Relaxed structures from a DFT study of the etch step *Ga + *OH + HCl(g) + H2O(g) → *Ga-Cl + H2O(g) + H2O(g) (HCl turning OH into H2O, with H2O as the proton's relay) on hydroxylated β-Ga2O3(010), with 5.8 terminal OH and 5.8 bridging OH per nm²

They can include metastable forms, forms that only their symmetry keeps from distorting, and reference structures, such as a clean host or a free molecule. Many lattices were held, and may come from another functional. Learned potentials proposed many of the starting structures, and made any amorphous part.

A slab (1 Cl, 48 Ga, 35 H and 89 O atoms), relaxed in r2SCAN+rVV10 with the first 64 atoms held:
173
Lattice="11.595 0 0 -2.9132 11.8541 0 0 0 27.5" pbc="T T F"
H 0.086 2.013 6
H 5.876 2.017 6.003
H 3.481 5.823 6.08
H 9.279 5.826 6.08
H 0.776 6.104 6.14
H 6.575 6.106 6.142
H 3.143 9.469 6.338
H 8.938 9.467 6.337
O 2.661 6.245 6.365
O 8.458 6.245 6.366
O -0.102 5.953 6.536
O 5.697 5.956 6.537
O 2.764 10.25 6.752
O 8.56 10.249 6.751
O -0.211 1.915 6.909
O 5.583 1.913 6.912
H -0.789 7.461 7.334
H 5.008 7.463 7.335
H 4.661 0.448 7.402
H 10.461 0.448 7.402
H -1.98 11.414 7.382
H 3.818 11.414 7.382
H 4.384 3.201 7.571
H 10.173 3.206 7.567
Ga 0.117 4.928 8.009
Ga 5.914 4.929 8.009
Ga 2.827 6.977 7.999
Ga 8.624 6.977 8
O 1.466 0.061 8.066
O 7.263 0.061 8.067
O -1.32 7.886 8.054
O 4.477 7.888 8.054
O 1.3 11.826 8.139
O 7.098 11.827 8.137
O 1.547 3.789 8.156
O 7.344 3.789 8.156
O 4.306 3.982 8.152
O 10.102 3.982 8.155
O 1.374 8.075 8.207
O 7.172 8.075 8.207
Ga 1.709 9.922 8.244
Ga 7.506 9.922 8.243
Ga 1.116 1.959 8.26
Ga 6.912 1.959 8.261
Ga 2.921 4.041 9.534
Ga 8.717 4.042 9.535
Ga 4.236 1.048 9.645
Ga 10.034 1.049 9.644
O 2.686 2.036 9.598
O 8.483 2.036 9.598
O 0.06 5.902 9.586
O 5.857 5.903 9.587
O 2.857 5.961 9.554
O 8.654 5.961 9.555
Ga -0.029 7.827 9.558
Ga 5.768 7.827 9.558
O 0.17 9.835 9.603
O 5.967 9.835 9.604
Ga -1.381 10.825 9.586
Ga 4.416 10.825 9.586
O 2.834 9.941 9.747
O 8.632 9.941 9.747
O 0.026 1.931 9.768
O 5.823 1.93 9.769
O -1.293 7.889 11.046
O 4.505 7.896 11.043
O 1.549 3.848 11.138
O 7.336 3.858 11.142
O 4.146 3.976 11.076
O 9.945 3.976 11.06
Ga -0.03 4.835 11.079
Ga 5.752 4.849 11.094
Ga 2.901 7.006 11.068
Ga 8.695 7.01 11.069
O 1.326 8.006 11.141
O 7.123 8.02 11.141
O 4.286 0.039 11.193
O 10.066 0.058 11.201
Ga 1.332 1.878 11.225
Ga 7.117 1.88 11.232
Ga 1.555 9.983 11.222
Ga 7.347 10.003 11.217
O -1.396 11.815 11.159
O 4.389 11.82 11.165
Ga 2.99 4.037 12.627
Ga 8.77 4.055 12.576
O 0.043 5.89 12.598
O 5.831 5.913 12.61
O 2.818 5.96 12.579
O 8.598 5.97 12.591
Ga -0.122 7.805 12.572
Ga 5.677 7.833 12.564
Ga 4.36 1.049 12.745
Ga 10.144 1.083 12.748
O 2.786 2.048 12.657
O 8.558 2.079 12.681
O 0.107 9.781 12.657
O 5.899 9.815 12.661
Ga -1.461 10.8 12.708
Ga 4.319 10.816 12.723
O 0.172 1.933 12.752
O 5.957 1.952 12.763
O 2.728 9.896 12.755
O 8.512 9.936 12.751
O 10.043 4.035 14.04
O -1.413 7.85 14.03
O 4.375 7.875 14.038
O 4.22 4.085 14.128
Ga 0.071 4.846 14.113
Ga 2.817 6.936 14.125
Ga 8.59 6.968 14.134
O 1.626 3.881 14.173
O 7.392 3.947 14.228
Ga 5.825 4.932 14.166
O 1.253 7.927 14.195
O 7.038 7.967 14.16
Ga 7.267 9.998 14.244
O 1.407 11.831 14.248
O 10.082 0.07 14.289
Ga 1.444 1.88 14.251
Ga 7.203 1.922 14.285
Ga 1.472 9.919 14.252
O -1.413 11.807 14.258
O 4.364 11.841 14.271
Ga -0.319 7.849 15.549
Ga 5.532 7.893 15.498
O 2.854 2.08 15.567
O 8.59 2.179 15.648
Ga 8.955 4.032 15.566
O 0.069 9.686 15.611
O 5.868 9.724 15.602
O 5.858 1.938 15.698
O 0.075 2.01 15.651
Ga 3.127 3.954 15.731
O 0.127 5.929 15.668
O 2.787 5.938 15.704
O 8.593 5.95 15.696
O 5.827 6.043 15.706
Ga 4.265 0.969 15.818
O 2.793 9.877 15.833
O 8.555 9.898 15.762
Ga -1.381 10.808 15.821
Ga 4.44 10.866 15.841
Ga 10.053 1.092 15.861
H 1.851 5.964 16.008
H 5.695 2.78 16.194
H 0.347 2.551 16.415
H -0.371 5.417 16.376
H 5.363 5.454 16.384
H 9.145 6.444 16.374
H 2.24 10.383 16.506
H 8.028 10.351 16.472
O 4.732 4.051 16.814
H 3.58 8.584 16.809
O 10.206 4.156 16.946
O -1.364 7.529 17.053
O 4.352 8.034 17.086
O 10.305 0.013 17.299
O 1.569 11.755 17.274
H -1.754 8.326 17.428
O -1.186 11.511 17.469
O 4.637 11.617 17.463
H 4.019 7.258 17.638
H 6.76 0.253 17.723
Cl 1.741 3.953 17.678
H 0.686 11.612 17.668
H 6.52 11.726 17.712
H 0.923 0.097 17.774
H 4.522 4.009 17.753
H 9.884 4.319 17.837
H 2.896 5.534 18.43
O 3.588 6.175 18.715
H 3.295 6.522 19.564

A slab (1 Cl, 48 Ga, 35 H and 89 O atoms), relaxed in r2SCAN+rVV10 with the first 64 atoms held:
173
Lattice="11.595 0 0 -2.9132 11.8541 0 0 0 27.5" pbc="T T F"
H 0.086 2.013 6
H 5.876 2.017 6.003
H 3.481 5.823 6.08
H 9.279 5.826 6.08
H 0.776 6.104 6.14
H 6.575 6.106 6.142
H 3.143 9.469 6.338
H 8.938 9.467 6.337
O 2.661 6.245 6.365
O 8.458 6.245 6.366
O -0.102 5.953 6.536
O 5.697 5.956 6.537
O 2.764 10.25 6.752
O 8.56 10.249 6.751
O -0.211 1.915 6.909
O 5.583 1.913 6.912
H -0.789 7.461 7.334
H 5.008 7.463 7.335
H 4.661 0.448 7.402
H 10.461 0.448 7.402
H -1.98 11.414 7.382
H 3.818 11.414 7.382
H 4.384 3.201 7.571
H 10.173 3.206 7.567
Ga 0.117 4.928 8.009
Ga 5.914 4.929 8.009
Ga 2.827 6.977 7.999
Ga 8.624 6.977 8
O 1.466 0.061 8.066
O 7.263 0.061 8.067
O -1.32 7.886 8.054
O 4.477 7.888 8.054
O 1.3 11.826 8.139
O 7.098 11.827 8.137
O 1.547 3.789 8.156
O 7.344 3.789 8.156
O 4.306 3.982 8.152
O 10.102 3.982 8.155
O 1.374 8.075 8.207
O 7.172 8.075 8.207
Ga 1.709 9.922 8.244
Ga 7.506 9.922 8.243
Ga 1.116 1.959 8.26
Ga 6.912 1.959 8.261
Ga 2.921 4.041 9.534
Ga 8.717 4.042 9.535
Ga 4.236 1.048 9.645
Ga 10.034 1.049 9.644
O 2.686 2.036 9.598
O 8.483 2.036 9.598
O 0.06 5.902 9.586
O 5.857 5.903 9.587
O 2.857 5.961 9.554
O 8.654 5.961 9.555
Ga -0.029 7.827 9.558
Ga 5.768 7.827 9.558
O 0.17 9.835 9.603
O 5.967 9.835 9.604
Ga -1.381 10.825 9.586
Ga 4.416 10.825 9.586
O 2.834 9.941 9.747
O 8.632 9.941 9.747
O 0.026 1.931 9.768
O 5.823 1.93 9.769
O -1.29 7.894 11.047
O 1.543 3.847 11.138
O 7.343 3.851 11.136
O 4.148 3.971 11.055
O 9.948 3.966 11.055
Ga -0.038 4.836 11.073
Ga 5.76 4.839 11.076
Ga 2.902 7 11.083
Ga 8.697 7.011 11.072
O 4.508 7.886 11.054
O 1.332 8.015 11.146
O 7.124 8.015 11.15
O 4.279 0.048 11.197
O 10.071 0.047 11.193
Ga 1.326 1.867 11.228
Ga 7.122 1.873 11.228
Ga 1.558 9.993 11.225
Ga 7.35 9.988 11.222
O -1.403 11.81 11.168
O 4.393 11.816 11.164
Ga 2.979 4.039 12.576
Ga 8.779 4.042 12.576
O 0.047 5.905 12.578
O 5.852 5.9 12.583
O 2.819 5.961 12.609
O 8.625 5.962 12.592
Ga -0.113 7.824 12.575
Ga 5.665 7.819 12.601
Ga 4.351 1.068 12.746
Ga 10.145 1.067 12.739
O 2.765 2.051 12.672
O 8.563 2.06 12.672
O 0.102 9.805 12.667
O 5.892 9.805 12.658
Ga -1.477 10.81 12.732
Ga 4.322 10.82 12.729
O 0.168 1.928 12.757
O 5.961 1.946 12.753
O 2.715 9.931 12.768
O 8.502 9.934 12.769
O 4.281 3.987 14.02
O 10.081 3.995 14.022
O -1.398 7.868 14.04
Ga 0.075 4.886 14.096
Ga 5.865 4.889 14.107
Ga 8.614 6.97 14.126
O 4.423 7.833 14.079
O 1.632 3.901 14.18
O 7.439 3.921 14.187
Ga 2.832 6.957 14.165
O 1.264 7.947 14.188
O 7.057 7.949 14.191
Ga 7.215 9.965 14.246
O 4.265 0.039 14.276
O 10.06 0.041 14.269
Ga 1.403 1.889 14.277
Ga 7.2 1.915 14.275
Ga 1.452 9.963 14.258
O -1.451 11.815 14.298
O 4.344 11.847 14.277
Ga 3.19 3.995 15.54
Ga -0.266 7.84 15.546
Ga 9 4.004 15.555
O 0.1 5.942 15.624
Ga 5.565 7.829 15.64
O 0.052 9.695 15.618
O 5.809 9.72 15.574
O 0.021 1.972 15.681
O 5.818 1.983 15.674
O 2.761 2.159 15.667
O 8.564 2.172 15.672
O 2.839 5.881 15.705
O 5.868 5.902 15.656
O 8.673 5.911 15.676
Ga 4.207 1.038 15.846
Ga 9.998 1.042 15.832
O 2.722 9.908 15.805
O 8.486 9.92 15.834
Ga -1.41 10.779 15.844
Ga 4.376 10.82 15.828
H -0.048 2.759 16.257
H 5.772 2.753 16.274
H -0.358 5.44 16.347
H 5.394 5.376 16.356
H 3.392 6.412 16.375
H 9.186 6.4 16.374
H 2.183 10.38 16.497
H 7.966 10.503 16.472
O 4.509 4.028 16.902
O 10.356 4.054 16.885
H 7.816 8.474 16.859
O -1.338 7.563 17.048
O 4.29 7.581 17.014
H 3.685 8.331 17.079
O 7.109 7.886 17.217
O 1.525 11.839 17.306
O 7.308 11.817 17.283
O -1.224 11.501 17.491
O 4.592 11.548 17.469
H -1.425 8.306 17.652
H 0.645 11.68 17.697
H 6.415 11.676 17.662
H 0.897 0.127 17.764
H 6.703 0.136 17.776
H 4.225 4.072 17.82
H 10.014 4.135 17.782
H 7.378 6.054 17.852
H 6.634 8.414 17.876
Cl 7.464 4.906 18.461

A slab (1 Cl, 48 Ga, 35 H and 89 O atoms), relaxed in r2SCAN+rVV10 with the first 64 atoms held:
173
Lattice="11.595 0 0 -2.9132 11.8541 0 0 0 27.5" pbc="T T F"
H 0.086 2.013 6
H 5.876 2.017 6.003
H 3.481 5.823 6.08
H 9.279 5.826 6.08
H 0.776 6.104 6.14
H 6.575 6.106 6.142
H 3.143 9.469 6.338
H 8.938 9.467 6.337
O 2.661 6.245 6.365
O 8.458 6.245 6.366
O -0.102 5.953 6.536
O 5.697 5.956 6.537
O 2.764 10.25 6.752
O 8.56 10.249 6.751
O -0.211 1.915 6.909
O 5.583 1.913 6.912
H -0.789 7.461 7.334
H 5.008 7.463 7.335
H 4.661 0.448 7.402
H 10.461 0.448 7.402
H -1.98 11.414 7.382
H 3.818 11.414 7.382
H 4.384 3.201 7.571
H 10.173 3.206 7.567
Ga 0.117 4.928 8.009
Ga 5.914 4.929 8.009
Ga 2.827 6.977 7.999
Ga 8.624 6.977 8
O 1.466 0.061 8.066
O 7.263 0.061 8.067
O -1.32 7.886 8.054
O 4.477 7.888 8.054
O 1.3 11.826 8.139
O 7.098 11.827 8.137
O 1.547 3.789 8.156
O 7.344 3.789 8.156
O 4.306 3.982 8.152
O 10.102 3.982 8.155
O 1.374 8.075 8.207
O 7.172 8.075 8.207
Ga 1.709 9.922 8.244
Ga 7.506 9.922 8.243
Ga 1.116 1.959 8.26
Ga 6.912 1.959 8.261
Ga 2.921 4.041 9.534
Ga 8.717 4.042 9.535
Ga 4.236 1.048 9.645
Ga 10.034 1.049 9.644
O 2.686 2.036 9.598
O 8.483 2.036 9.598
O 0.06 5.902 9.586
O 5.857 5.903 9.587
O 2.857 5.961 9.554
O 8.654 5.961 9.555
Ga -0.029 7.827 9.558
Ga 5.768 7.827 9.558
O 0.17 9.835 9.603
O 5.967 9.835 9.604
Ga -1.381 10.825 9.586
Ga 4.416 10.825 9.586
O 2.834 9.941 9.747
O 8.632 9.941 9.747
O 0.026 1.931 9.768
O 5.823 1.93 9.769
O -1.29 7.893 11.049
O 1.545 3.847 11.136
O 7.343 3.851 11.135
O 4.149 3.97 11.055
O 9.951 3.965 11.052
Ga -0.035 4.836 11.071
Ga 5.759 4.84 11.078
Ga 2.904 7.001 11.084
Ga 8.696 7.013 11.071
O 4.511 7.884 11.06
O 1.332 8.014 11.147
O 7.124 8.015 11.146
O 4.28 0.047 11.197
O 10.069 0.046 11.193
Ga 1.327 1.867 11.227
Ga 7.121 1.872 11.226
Ga 1.557 9.991 11.225
Ga 7.348 9.987 11.221
O -1.402 11.809 11.168
O 4.391 11.817 11.164
Ga 2.98 4.039 12.575
Ga 8.777 4.043 12.566
O 0.051 5.904 12.575
O 5.855 5.898 12.586
O 2.821 5.961 12.609
O 8.626 5.96 12.592
Ga -0.114 7.822 12.577
Ga 5.669 7.817 12.612
Ga 4.351 1.067 12.745
Ga 10.143 1.067 12.737
O 2.766 2.05 12.67
O 8.562 2.065 12.674
O 0.1 9.801 12.669
O 5.889 9.806 12.656
Ga -1.478 10.809 12.732
Ga 4.32 10.82 12.728
O 0.166 1.927 12.753
O 5.958 1.952 12.75
O 2.715 9.929 12.769
O 8.502 9.934 12.768
O 4.285 3.987 14.021
O 10.079 4.011 14.015
O -1.395 7.85 14.05
Ga 0.085 4.882 14.089
Ga 5.859 4.902 14.117
Ga 8.61 6.968 14.126
O 4.43 7.82 14.094
O 1.635 3.895 14.168
O 7.436 3.931 14.195
Ga 2.835 6.95 14.17
O 1.267 7.945 14.193
O 7.057 7.947 14.172
Ga 7.206 9.964 14.239
O 4.259 0.038 14.274
O 10.054 0.04 14.266
Ga 1.402 1.885 14.273
Ga 7.189 1.917 14.273
Ga 1.453 9.963 14.26
O -1.454 11.812 14.298
O 4.339 11.853 14.272
Ga 3.192 3.992 15.539
Ga 8.998 3.998 15.531
O 0.103 5.93 15.619
Ga -0.251 7.841 15.55
O 0.046 9.695 15.618
O 5.797 9.729 15.568
O 0.002 1.986 15.654
O 5.803 1.984 15.666
O 2.757 2.162 15.666
O 8.555 2.173 15.669
O 2.828 5.865 15.7
O 5.869 5.898 15.682
O 8.666 5.924 15.727
Ga 5.535 7.851 15.688
Ga 4.195 1.03 15.847
Ga 9.99 1.039 15.831
O 2.719 9.921 15.805
O 8.479 9.922 15.833
Ga 4.371 10.836 15.832
Ga -1.414 10.781 15.852
H -0.044 2.759 16.248
H 5.747 2.751 16.267
H 9.317 6.385 16.349
H -0.332 5.446 16.362
H 5.37 5.375 16.367
H 3.364 6.426 16.378
H 2.178 10.388 16.499
H 7.965 10.506 16.482
H 7.786 8.518 16.663
H 7.56 6.978 16.835
O 4.509 4.022 16.917
O 10.313 4.058 16.899
O -1.312 7.494 17.042
O 4.222 7.535 17
O 7.157 7.847 17.037
H 3.665 8.304 17.168
O 1.523 11.838 17.309
O 7.336 11.821 17.277
O -1.215 11.564 17.463
O 4.591 11.601 17.451
H -1.522 8.197 17.668
H 0.646 11.683 17.711
H 6.465 11.651 17.687
H 0.858 0.044 17.805
H 6.685 0.148 17.77
H 10.008 4.003 17.81
H 4.188 4.056 17.823
H 7.703 8.509 18.795
Cl 8.571 9.097 19.556

A slab (1 Cl, 48 Ga, 35 H and 89 O atoms), relaxed in r2SCAN+rVV10 with the first 64 atoms held:
173
Lattice="11.595 0 0 -2.9132 11.8541 0 0 0 27.5" pbc="T T F"
H 0.086 2.013 6
H 5.876 2.017 6.003
H 3.481 5.823 6.08
H 9.279 5.826 6.08
H 0.776 6.104 6.14
H 6.575 6.106 6.142
H 3.143 9.469 6.338
H 8.938 9.467 6.337
O 2.661 6.245 6.365
O 8.458 6.245 6.366
O -0.102 5.953 6.536
O 5.697 5.956 6.537
O 2.764 10.25 6.752
O 8.56 10.249 6.751
O -0.211 1.915 6.909
O 5.583 1.913 6.912
H -0.789 7.461 7.334
H 5.008 7.463 7.335
H 4.661 0.448 7.402
H 10.461 0.448 7.402
H -1.98 11.414 7.382
H 3.818 11.414 7.382
H 4.384 3.201 7.571
H 10.173 3.206 7.567
Ga 0.117 4.928 8.009
Ga 5.914 4.929 8.009
Ga 2.827 6.977 7.999
Ga 8.624 6.977 8
O 1.466 0.061 8.066
O 7.263 0.061 8.067
O -1.32 7.886 8.054
O 4.477 7.888 8.054
O 1.3 11.826 8.139
O 7.098 11.827 8.137
O 1.547 3.789 8.156
O 7.344 3.789 8.156
O 4.306 3.982 8.152
O 10.102 3.982 8.155
O 1.374 8.075 8.207
O 7.172 8.075 8.207
Ga 1.709 9.922 8.244
Ga 7.506 9.922 8.243
Ga 1.116 1.959 8.26
Ga 6.912 1.959 8.261
Ga 2.921 4.041 9.534
Ga 8.717 4.042 9.535
Ga 4.236 1.048 9.645
Ga 10.034 1.049 9.644
O 2.686 2.036 9.598
O 8.483 2.036 9.598
O 0.06 5.902 9.586
O 5.857 5.903 9.587
O 2.857 5.961 9.554
O 8.654 5.961 9.555
Ga -0.029 7.827 9.558
Ga 5.768 7.827 9.558
O 0.17 9.835 9.603
O 5.967 9.835 9.604
Ga -1.381 10.825 9.586
Ga 4.416 10.825 9.586
O 2.834 9.941 9.747
O 8.632 9.941 9.747
O 0.026 1.931 9.768
O 5.823 1.93 9.769
O -1.295 7.883 11.046
O 4.505 7.89 11.048
O 1.547 3.846 11.139
O 7.34 3.846 11.145
O 4.15 3.97 11.051
O 9.946 3.963 11.056
Ga -0.036 4.831 11.07
Ga 5.759 4.84 11.078
Ga 2.899 7.001 11.083
Ga 8.692 7 11.084
O 1.325 8.01 11.141
O 7.126 8.019 11.149
O 4.276 0.046 11.195
O 10.072 0.052 11.197
Ga 1.329 1.87 11.229
Ga 7.121 1.87 11.228
Ga 1.551 9.989 11.214
Ga 7.351 9.994 11.222
O -1.402 11.814 11.164
O 4.398 11.817 11.166
Ga 2.988 4.041 12.578
Ga 8.781 4.038 12.578
O 0.041 5.888 12.579
O 5.855 5.911 12.579
O 2.819 5.961 12.609
O 8.612 5.956 12.611
Ga -0.126 7.808 12.575
Ga 5.668 7.829 12.584
Ga 10.153 1.072 12.742
O 2.774 2.052 12.674
O 8.562 2.056 12.693
O 0.095 9.798 12.654
O 5.893 9.814 12.67
O 2.712 9.932 12.748
Ga -1.474 10.817 12.728
Ga 4.318 10.821 12.73
Ga 4.349 1.052 12.753
O 0.176 1.932 12.763
O 5.964 1.921 12.755
O 8.506 9.947 12.761
O 4.305 4.001 13.998
O 10.094 3.98 14.023
O -1.415 7.852 14.03
O 4.386 7.865 14.044
Ga 0.093 4.875 14.102
Ga 5.882 4.91 14.111
O 1.656 3.9 14.191
O 7.441 3.906 14.206
Ga 2.809 6.952 14.168
Ga 8.592 6.97 14.155
O 1.235 7.922 14.16
O 7.041 7.967 14.175
Ga 1.433 9.938 14.226
O 4.273 0.017 14.277
O 10.06 0.046 14.276
Ga 1.435 1.897 14.281
Ga 7.175 1.903 14.282
Ga 7.248 9.967 14.255
O -1.433 11.828 14.288
O 4.359 11.827 14.307
Ga 9.012 4.028 15.537
Ga -0.296 7.832 15.546
Ga 3.257 3.988 15.556
O 0.112 5.935 15.628
O 5.939 5.981 15.621
Ga 5.502 7.853 15.567
O 0.046 9.678 15.598
O 5.852 9.711 15.642
O 0.041 1.977 15.681
O 5.828 1.973 15.695
O 2.811 2.155 15.675
O 8.559 2.169 15.726
O 2.872 5.878 15.708
O 8.666 5.911 15.702
O 2.733 9.805 15.718
Ga 10.032 1.037 15.836
O 8.547 9.887 15.76
Ga -1.391 10.797 15.841
Ga 4.357 10.753 15.822
Ga 4.233 0.995 15.867
H 5.617 2.848 16.133
H -0.017 2.751 16.275
H 5.498 5.446 16.346
H -0.337 5.447 16.362
H 3.399 6.386 16.402
H 9.202 6.428 16.388
H 2.172 10.2 16.432
H 8.014 10.291 16.486
O 4.688 4.081 16.764
O 10.326 4.035 16.902
O -1.355 7.494 17.041
O 4.435 7.511 17.047
H 7.881 2.228 17.348
O 1.553 11.692 17.25
O 7.335 11.83 17.293
H -1.71 8.265 17.493
H 4.081 8.268 17.522
O 4.253 11.438 17.524
O -1.19 11.537 17.469
H 4.672 3.735 17.693
H 3.291 11.539 17.716
H 0.718 11.622 17.748
H 0.93 0.141 17.772
H 10.03 4.065 17.818
H 6.533 11.634 17.792
H 7.538 0.913 18.063
O 7.731 1.911 18.275
H 6.752 2.298 18.687
Cl 5.277 2.7 19.321

A slab (1 Cl, 48 Ga, 31 H and 87 O atoms), relaxed in r2SCAN+rVV10 with the first 64 atoms held:
167
Lattice="11.595 0 0 -2.9132 11.8541 0 0 0 27.5" pbc="T T F"
H 0.086 2.013 6
H 5.876 2.017 6.003
H 3.481 5.823 6.08
H 9.279 5.826 6.08
H 0.776 6.104 6.14
H 6.575 6.106 6.142
H 3.143 9.469 6.338
H 8.938 9.467 6.337
O 2.661 6.245 6.365
O 8.458 6.245 6.366
O -0.102 5.953 6.536
O 5.697 5.956 6.537
O 2.764 10.25 6.752
O 8.56 10.249 6.751
O -0.211 1.915 6.909
O 5.583 1.913 6.912
H -0.789 7.461 7.334
H 5.008 7.463 7.335
H 4.661 0.448 7.402
H 10.461 0.448 7.402
H -1.98 11.414 7.382
H 3.818 11.414 7.382
H 4.384 3.201 7.571
H 10.173 3.206 7.567
Ga 0.117 4.928 8.009
Ga 5.914 4.929 8.009
Ga 2.827 6.977 7.999
Ga 8.624 6.977 8
O 1.466 0.061 8.066
O 7.263 0.061 8.067
O -1.32 7.886 8.054
O 4.477 7.888 8.054
O 1.3 11.826 8.139
O 7.098 11.827 8.137
O 1.547 3.789 8.156
O 7.344 3.789 8.156
O 4.306 3.982 8.152
O 10.102 3.982 8.155
O 1.374 8.075 8.207
O 7.172 8.075 8.207
Ga 1.709 9.922 8.244
Ga 7.506 9.922 8.243
Ga 1.116 1.959 8.26
Ga 6.912 1.959 8.261
Ga 2.921 4.041 9.534
Ga 8.717 4.042 9.535
Ga 4.236 1.048 9.645
Ga 10.034 1.049 9.644
O 2.686 2.036 9.598
O 8.483 2.036 9.598
O 0.06 5.902 9.586
O 5.857 5.903 9.587
O 2.857 5.961 9.554
O 8.654 5.961 9.555
Ga -0.029 7.827 9.558
Ga 5.768 7.827 9.558
O 0.17 9.835 9.603
O 5.967 9.835 9.604
Ga -1.381 10.825 9.586
Ga 4.416 10.825 9.586
O 2.834 9.941 9.747
O 8.632 9.941 9.747
O 0.026 1.931 9.768
O 5.823 1.93 9.769
O -1.293 7.891 11.046
O 4.493 7.896 11.025
O 1.545 3.851 11.139
O 7.331 3.851 11.149
O 4.141 3.984 11.085
O 9.941 3.969 11.06
Ga -0.037 4.834 11.08
Ga 5.751 4.848 11.099
Ga 2.89 6.999 11.07
Ga 8.699 7.011 11.065
O 1.323 8.007 11.134
O 7.124 8.022 11.132
O 4.285 0.045 11.195
O 10.063 0.06 11.203
Ga 1.329 1.882 11.229
Ga 7.112 1.873 11.239
Ga 1.555 9.989 11.219
Ga 7.352 10.01 11.215
O -1.399 11.82 11.156
O 4.393 11.815 11.171
Ga 5.673 7.832 12.514
Ga 2.979 4.045 12.639
Ga 8.765 4.043 12.58
O 0.031 5.887 12.598
O 5.831 5.913 12.622
O 2.814 5.971 12.591
O 8.591 5.957 12.575
Ga -0.112 7.806 12.571
O 0.107 9.789 12.646
O 2.779 2.054 12.657
O 8.553 2.071 12.694
O 5.903 9.813 12.679
O 2.726 9.895 12.746
O 8.518 9.945 12.743
Ga -1.454 10.809 12.707
Ga 4.315 10.816 12.735
Ga 4.35 1.052 12.753
Ga 10.142 1.08 12.755
O 0.166 1.933 12.758
O 5.964 1.928 12.779
O 10.028 4.053 14.05
O -1.413 7.86 14.019
O 4.38 7.882 14.001
O 4.2 4.095 14.146
Ga 0.064 4.858 14.127
Ga 8.625 6.938 14.118
Ga 2.803 6.96 14.135
O 7.086 7.974 14.104
O 1.617 3.891 14.176
O 7.375 3.944 14.245
Ga 5.809 4.917 14.18
O 1.233 7.93 14.168
Ga 1.459 9.923 14.244
Ga 7.29 10.007 14.238
O 10.062 0.059 14.297
Ga 1.44 1.884 14.262
Ga 7.197 1.887 14.311
O -1.427 11.809 14.261
O 1.397 11.832 14.25
O 4.373 11.795 14.311
Ga 5.641 7.853 15.343
O 2.862 2.08 15.552
O 8.583 2.172 15.648
Ga 8.937 4.031 15.574
Ga -0.333 7.854 15.554
O 0.048 9.687 15.606
O 5.841 1.94 15.702
O 0.066 1.998 15.664
O 0.116 5.953 15.664
O 2.863 5.999 15.722
O 8.558 5.957 15.693
O 5.775 6.066 15.74
O 5.841 9.621 15.707
Ga 4.255 0.953 15.836
Ga 3.094 3.966 15.758
O 2.76 9.805 15.766
O 8.528 9.91 15.764
Ga -1.394 10.812 15.826
Ga 10.041 1.087 15.874
Ga 4.38 10.766 15.868
H 5.697 2.778 16.202
H 1.994 6.069 16.162
H 0.35 2.552 16.42
H -0.358 5.446 16.385
H 5.274 5.454 16.409
H 9.107 6.46 16.372
H 2.218 10.21 16.491
H 8.001 10.368 16.475
O 4.726 4.106 16.826
O 10.175 4.157 16.952
O -1.414 7.533 17.032
O 1.57 11.751 17.291
O 7.344 11.827 17.288
H -1.772 8.324 17.447
O -1.207 11.513 17.473
O 4.597 11.55 17.47
Cl 1.719 3.978 17.611
H 0.697 11.621 17.706
H 6.468 11.691 17.698
H 0.904 0.101 17.78
H 6.688 0.106 17.771
H 4.473 4.056 17.756
H 9.856 4.321 17.844
